{"compound": "AlInAg2O4", "space_group": "P-3m1", "method": "r²SCAN", "remark": "without LO-TO splitting", "ω_max(Γ) [cm^-1]": 701}
{"compound": "La5Sn3Br", "space_group": "P63/mcm", "method": "r²SCAN", "remark": "without LO-TO splitting", "ω_max(Γ) [cm^-1]": 162}
{"compound": "La4S7", "space_group": "I-42m", "method": "r²SCAN", "remark": "has imaginary modes; without LO-TO splitting", "ω_max(Γ) [cm^-1]": 275}
{"compound": "Ti2Mg2CaO7", "space_group": "Cmc21", "method": "r²SCAN", "remark": "without LO-TO splitting", "ω_max(Γ) [cm^-1]": 775}